ordered Rb₀.₅Li₀.₅NO₃ (space group P2₁2₁2₁), start: r²SCAN by derived from DFT (r²SCAN) => band gap of the r2SCAN run from which G0W0 starts 4.00 eV
TeSeO6 (space group R-3) by HSE06 => calculated band gap 2.6 eV
aragonite CaCO3 (space group Pnma) by r2SCAN => energy of formation -2.4 eV per atom [experiment: formation enthalpy -1207.1 kJ/mol, or -2.5022 eV/atom (aragonite)]
Na₃ZnSnP₃O₁₂ (space group Cc) by HSE06 => volume 13 Å³ per atom
AgSc2O2(PO4) (space group P21) by r²SCAN+rVV10 => energy of formation -2.8 eV per atom
AlO₄N (space group P1̄) by r²SCAN+rVV10 => net moment 0.0 μB per atom
AlMg₂CuTe₄ (space group I4̄) by r2SCAN => net moment 0.0 μB per atom
Ni₈CoSi₂ (space group Immm) by r2SCAN (remark: the magnetic order is undecided) => net moment 0.0 μB per atom
LiTi2(PO4)3 (space group R-3c) by the RPA on formation and cohesion (on r²SCAN's orbitals) (remark: from hcp Ti) => formation energy by the RPA -2.69 eV per atom
TaMgBaN₃ (space group P2₁/c), NSP calculation by r2SCAN => volume 16 Å³ per atom
AlB2-type titanium diboride by r2SCAN => density 4.52 g/cm³, energy above competing phases -258 meV/atom, cohesive energy 6.80 eV/atom, states at Fermi level 0.12 per eV per atom [experiment: density 4.5 g/cm³ (whisker), cohesive energy 445 kcal/mol (derived from the formation enthalpy)]
Y2MgMoO6 (space group Pmmn) by r²SCAN+U => net moment 0.0 μB per atom
Cu5AlO4 (space group P-1) by r2SCAN => density 6.38 g/cm³, energy above competing phases 45 meV/atom, cohesive energy 4.62 eV/atom, states at Fermi level 0.10 per eV per atom
Sc₂YGe (space group P2₁/c) by r2SCAN (remark: the magnetic order is undecided) => largest atomic moment 0.27 μB, magnetisation 0.14 T, size of the spin polarisation at Fermi level 41 %, lead of parallel spins over the best other order 0.0 meV per magnetic atom
RuCu₂O₅ (space group Cc) by r2SCAN => density 6.25 g/cm³, energy above competing phases 59 meV/atom, cohesive energy 4.33 eV/atom
CuYCaO₃ (space group Pbcm) by r2SCAN => calculated band gap 3.0 eV